Simulation summary

compound & space group & theory & formation energy [eV per atom] \\
\hline
Cd1 Mg3 O4 & Pmn2$_1$ & r2SCANh & -2.44 \\
LiTa4B5 & Cmcm & r²SCAN & -0.58 \\
F8 Fe7 In1 Mg4 O32 S8 & P$\bar{1}$ & r2SCAN+U & -2.00 \\
Ba1 Cs2 O4 Si1 & C2/m & DFT-LDA & -2.74 \\
As1 Nd1 O1 Zn1 & R$\bar{3}$m & HSE & -1.91 \\
Co2 F9 I5 Ir1 P3 & C2 & r²SCAN & -1.67 \\
O48 Pb15 Te1 Zr16 & P1 & r²SCAN & -2.67 \\
VMn8Si2B9 & Cmcm & r²SCAN & -0.46 \\
Cu1 S3 Ta1 & Pnma & r²SCAN & -0.92 \\
Ge2 Sb2 Se5 & P$\bar{3}$m1 & r2SCAN+D4 & -0.22 \\
TaWTcC2N & Amm2 & GGA-PBEsol & -0.48 \\
C2 Hf1 Mo1 & R3m & r²SCAN & -0.53 \\